Cs3RbH4 in Pm-3m by SCAN → m_h* (harmonic average over directions) 0.664 m_0
SiGeC₂ (1 0 0) surface in P4̄m2, 4.7 Å film, hydrogen-capped by HSE06@PBE → theoretical direct gap E_g,dir 3.816 eV
MoRu in P-6m2, (11-20) surface, 8.2 Å film by BLYP (remark: doubtful: it includes the strain energy of another functional's geometry) → γ_surf 1.92 J/m²
α-SnO in P4/nmm, 2D sheet, 3 layers by LDA → VBM depth below vacuum 4.43 eV; vs observed: SnO (P4/nmm): ionisation energy 4.65 eV (film, p-type, measured in air, photoelectron spectroscopy in air)
L12 NaPb₃, Pb-site In, 4.17% In by GGA-PBEsol → a 4.841 angstrom, mean dopant–neighbour distance over the 12 closest atoms 3.397 angstrom, lattice volume change on a per-atom basis -0.546 %
ZrNbN2 in P-6m2, (11-20) surface, 9.1 Å film by GGA-PBEsol → average DOS within approximately ±0.2 eV of the Fermi level 0.556 states/eV per atom
TiMo2TaS8 in Pmm2, Cl substituting for S (next to 1 Mo and 2 Ti), 1 in 32 by GFN1-xTB (tight binding) → average DOS within approximately ±0.4 eV of the Fermi level 0.697 states/eV per atom
TaWC (112̄0) surface in P3m1, 6.1 Å film by GGA-PBE (remark: doubtful: it includes the strain energy of another functional's geometry) → γ_surf 3.60 J/m²
SiGeO₄ (0 1 0) surface in Cmmm, 15.5 Å film by LAK → VBM depth below vacuum 8.07 eV
Fe₄Ni₃PdB₈ in Cm by GGA-PBE → V/N 8.2 Å3/atom
Sc₅InO₉ in Cm by r²SCAN (remark: doubtful: it includes the strain energy of another functional's geometry) → E_f -3.45 eV/atom
zinc-blende SiC by HSEsol → theoretical band gap E_g 2.19 eV; vs observed: band gap 2.42 eV (3C, indirect, cryogenic temperature)
4H-SnS₂, 2D sheet, 4 layers by PBE+D3(BJ) → effective mass of electrons 0.36 m_0
TiSi₅C₆ in P3m1, C-site N (site 6 of 6), 16.7% N by WC (remark: doubtful) → total spin magnetic moment of the cell 0.380 μB, max. atomic spin moment m_s 0.162 μB
L12 PdCu₃ (1 1 1) surface in Pm3̄m, 4.3 Å film by PET-OMat-S (machine-learned potential) → γ_surf 1.43 J/m²
Re2CrMoO12 in I4/mmm by PBE+U (remark: doubtful: it includes the strain energy of another functional's geometry) → enthalpy of mixing ΔH_mix from the P4/mmm end members ReMoO₆ and ReCrO₆ -12.21 meV/atom
BaSrPd₄As₄ in C2/m, As-site Si (site 1 of 2), 1 in 12 by GGA-PBE → a 11.30 angstrom, b lattice parameter 4.485 angstrom, unit cell dimension c 8.985 angstrom, mean dopant–neighbour distance over the 5 closest atoms 2.448 angstrom, lattice volume change on a per-atom basis -0.671 %
PdAg2 in C2/m, (100) surface, 12.7 Å film by GGA-PBE → average DOS within approximately ±0.2 eV of the Fermi level 0.321 states/eV per atom
Ga₂TeSe in Cm by GLLB-SC → effective mass of electrons 0.22 m_0
Ga₃NAs₂ (112̄0) surface in P3m1, 3.7 Å film by GGA-PBE → VBM depth below vacuum 5.35 eV
InSn2 in P21 by MACE-MPA-0 (machine-learned potential) → V/N 28.1 Å3/atom
LiGe (1 1 0) surface in I4₁/a, 3.5 Å film by PET-OMAD-S (machine-learned potential) → γ_surf 0.59 J/m²
GaAl₆P₇ in Cm, neutral P vacancy (site 1 of 7), 42-atom cell, from the pure elements by PET-OMat-S (machine-learned potential) → ΔE_f 3.80 eV
MnGeCl₆ in R3, 2D sheet, 1 layer by GGA-PBEsol → max. atomic spin moment m_s 4.271 μB
Mg2SnPBr3 in P4/mmm by GGA-PBEsol → average DOS within approximately ±0.4 eV of the Fermi level 0.127 states/eV per atom
W5Mo2 in Fmmm, (100) surface, 7.9 Å film by GGA-PBE → work function Φ 4.21 eV
L12 FePt₃ in Pm3̄m by BLYP → theoretical band gap E_g 0.00 eV
Hg2SeTe in P3m1, (11-20) surface, 4.4 Å film by LDA → theoretical direct gap E_g,dir 1.473 eV
WAl₄ (1 1 0) surface in I4/m, 9.3 Å film by GGA-PBE → nearest-neighbor distance averaged over all atoms 2.691 angstrom, distance between the top and bottom atomic planes of the slab 8.218 angstrom, minimum nearest-neighbour distance 2.621 angstrom
ThCoAu in P6₃/mmc by LDA (remark: doubtful: it includes the strain energy of another functional's geometry) → enthalpy of mixing ΔH_mix from the P6/mmm end members ThAu₂ and ThCo₂ 220.0 meV/atom
SiO₂ (1 1 0) surface in C222₁, 12.9 Å film by HSEsol → theoretical band gap E_g 3.99 eV; vs observed: bulk SiO2 (phase not stated): band gap 9.0 eV (indirect)
Nb₂VN₃ in P6̄m2, neutral vanadium vacancy, 24-atom cell, from the pure elements by vdW-DF-C09 (remark: doubtful: it includes the strain energy of another functional's geometry) → ΔE_f 4.80 eV